Calculated properties

* CALYO (I4mm): r²SCAN+SOC valence-band spin splitting 0.00 meV, conduction band spin-splitting energy 0.00 meV
* YTi(PO4)2 (C2): r²SCAN+U 300 K effective density of valence-band states NV 5.2e+20 cm⁻³, spacing between the uppermost valence band and the next one of like spin 2.29 eV, ΔE to VB top of opposite spin 2.23 eV
* SrLa2Mn6Ge6 (I4/mmm): r2SCAN La 5d orbital occupancy per atom 2.2, lanthanum 5d band centre (filled states only, Fermi level at zero) -2.79 eV, La 4f orbital occupancy per atom 0.2, lanthanum 4f band centre (filled states only, Fermi level at zero) -1.89 eV, Mn 3d orbital occupancy per atom 5.6, manganese 3d band centre (filled states only, Fermi level at zero) -3.26 eV
* RbLa(CO3)2 (C2/c): r2SCAN conduction-band effective mass 10° off the bc-plane normal 1.6 m_e, me*[010] 2.3 m_e, me* (10° from [001]) 12 m_e